Calculated properties

According to GGA-PBEsol, tetragonal lanthanum gallate in I4/mcm has a formation energy of -2.81 eV atom⁻¹.